With r²SCAN molecular dynamics, we obtain for one impact of a neutral 6.8 eV Xe atom on clean Pt(111) (polar angle of incidence 30°, impact parameters of 1.38 Å and 1.86 Å with respect to two first-layer Pt atoms, surface temperature 0 K, depth counted downward from the top host atom) (remark: one trajectory, not a mean) an E<sub>kin</sub> of the slab at 368.6 fs of 1.62 eV.
With r²SCAN molecular dynamics, we obtain for one impact of a neutral 25 eV Ar atom on clean monoclinic HfO<sub>2</sub>(-111) surface (incident along the normal, aimed at a point 0.1 Å from the highest atom, which is O, on a line that passes 0.10 Å from O at the top and 1.82 Å from Hf 0.9 Å below the top, slab at 0 K, depths below the host's highest atom, negative above it) (remark: one trajectory, not a mean) an E<sub>kin</sub> of the slab at 77.5 fs of 9.43 eV, an E<sub>kin</sub> of the slab at 117.6 fs of 8.91 eV, an E<sub>kin</sub> of the slab at 158.2 fs of 9.23 eV, an E<sub>kin</sub> of the slab at 197.2 fs of 8.06 eV, an E<sub>kin</sub> of the slab at 236.2 fs of 10.67 eV and an E<sub>kin</sub> of the slab at 278.2 fs of 7.43 eV.
Calculations on one impact of a neutral 25 eV Ar atom on MoS<sub>2</sub> (monolayer) (incident along the normal, on a line that passes 0.98 Å from S at the top and 1.12 Å from Mo 1.6 Å below the top, slab at 0 K, depths below the host's highest atom, negative above it) with r²SCAN molecular dynamics (remark: one trajectory, not a mean) yield an E<sub>kin</sub> of the slab at 1.2 fs of 0.00 eV, an E<sub>kin</sub> of the slab at 7.1 fs of 0.00 eV, an E<sub>kin</sub> of the slab at 13.1 fs of 0.01 eV, an E<sub>kin</sub> of the slab at 19.3 fs of 0.34 eV, an E<sub>kin</sub> of the slab at 26.6 fs of 3.22 eV and an E<sub>kin</sub> of the slab at 39.6 fs of 5.00 eV.
Calculations on one impact of a neutral 48 eV Ar atom on (0001)-oriented graphite (at normal incidence, aiming point 0.1 Å from the center of the largest gap between surface atoms, line of incidence 1.32 and 1.36 Å from two surface C atoms, substrate at 0 K, depths relative to the highest substrate atom, positive into the substrate) with r²SCAN molecular dynamics (remark: one trajectory, not a mean) yield an E<sub>kin</sub> of the slab at 0.9 fs of 0.00 eV, an E<sub>kin</sub> of the slab at 5.1 fs of 0.00 eV, an E<sub>kin</sub> of the slab at 9.5 fs of 0.05 eV, an E<sub>kin</sub> of the slab at 14.2 fs of 1.40 eV, an E<sub>kin</sub> of the slab at 16.4 fs of 3.70 eV and an E<sub>kin</sub> of the slab at 22.6 fs of 13.53 eV.
Calculations on one impact of a neutral 8 eV He atom on clean W(100) (incident along the normal, on a line that passes 0.19 Å from W 1.5 Å below the top and 0.21 Å from W 4.7 Å below the top, slab at 0 K, depths below the host's highest atom, negative above it) with r²SCAN molecular dynamics (remark: one trajectory, not a mean) yield an E<sub>kin</sub> of the slab at 0.7 fs of 0.00 eV, an E<sub>kin</sub> of the slab at 4 fs of 0.00 eV, an E<sub>kin</sub> of the slab at 7.4 fs of 0.00 eV, an E<sub>kin</sub> of the slab at 11.1 fs of 0.00 eV, an E<sub>kin</sub> of the slab at 15.3 fs of 0.02 eV and an E<sub>kin</sub> of the slab at 20.1 fs of 0.15 eV.
Calculations on one impact of a neutral 50 eV Ar atom on clean Cu(111) (incidence: normal, impact parameters: 0.71 Å and 1.90 Å (two first-layer Cu atoms), slab temperature: 0 K, depth origin: topmost host atom, positive downward) with r²SCAN molecular dynamics (remark: one trajectory, not a mean) yield an E<sub>kin</sub> of the slab at 160.7 fs of 12.93 eV.
With r²SCAN molecular dynamics, we obtain for one impact of a neutral 5 eV H atom on bare (100) face of Si with tilted dimers in p(2×2) periodicity (normal incidence, impact parameters 1.79 Å to top-layer Si and 0.84 Å to Si at depth 1.4 Å, slab at 0 K, depth measured from the topmost host atom, positive inward) (remark: the total energy wasn't well conserved; one trajectory, not a mean) an E<sub>kin</sub> of the slab at 11.8 fs of 0.21 eV, an E<sub>kin</sub> of the slab at 13.8 fs of 0.28 eV, an E<sub>kin</sub> of the slab at 29.5 fs of 0.27 eV, an E<sub>kin</sub> of the slab at 31.3 fs of 0.74 eV, an E<sub>kin</sub> of the slab at 54 fs of 1.18 eV and an E<sub>kin</sub> of the slab at 78 fs of 0.87 eV.
Calculations on one impact of a neutral 50 eV Ar atom on SiO<sub>2</sub> (amorphous, 1.4 free OH/nm²) (incident at 75° from the normal, on a line that passes 1.57 Å from O 0.6 Å below the top and 1.87 Å from O 0.4 Å below the top, slab at 0 K, depths below the host's highest atom, negative above it) with r²SCAN molecular dynamics (remark: one trajectory, not a mean; a learned potential made the glass) yield an E<sub>kin</sub> of the slab at 118.8 fs of 4.94 eV and an E<sub>kin</sub> of the slab at 160.1 fs of 4.79 eV.